## monoclinic MnCaSi₂O₆ in C2/c, at a temperature of 300 K
r2SCAN+U results
third- to second-order force ratio F3/F2 in percent at classical thermal displacements: 14
% of heat-carrying phonon scattering from 4ph processes: 10
coherence contribution to lattice thermal conductivity in percent: 10

## triclinic IrBiBa₂O₆ in P-1
PBEsol+U results
remark: without LO-TO splitting
highest-frequency Γ mode without LO–TO splitting: 677 cm⁻¹

## rhombohedral HgP₂ in R3m, n-type carriers
r2SCAN + SOC results
remark: The undoped crystal's own electrons and holes change the coefficient by 10 μV/K or more up to 10¹⁸ per cm³ at 600 K and up to 10¹⁹ at 900 K, and the second set's often at heavier doping and lower temperature too. Those values hang on the gap, and on giving electrons and holes the same relaxation time. r2SCAN usually makes a gap too narrow. HSE06 gives these bands a gap of 0.66 eV
600 K Seebeck coefficient when doped to 1e+18 carriers per cubic centimeter: -526 uV/K
600 K Seebeck coefficient when doped to 1e+19 carriers per cubic centimeter: -402 uV/K
600 K Seebeck coefficient when doped to 1e+20 carriers per cubic centimeter: -220 uV/K
600 K Seebeck coefficient when doped to 1e+21 carriers per cubic centimeter: -78 uV/K

## trigonal Fe₅Si in P-3m1
r2SCAN results
maximum phonon frequency: 369 cm⁻¹
mean phonon frequency: 235 cm⁻¹
ΘD from the first moment of the phonon DOS: 450 K
largest phonon band gap: 0 cm⁻¹
vibrational energy at 0 K: 43.7 meV/atom
isochoric specific heat capacity (298 K): 0.435 J/(g K)